According to r²SCAN, Pd5Si2 (C2/c, #15) has a computed band gap of 0.00 eV.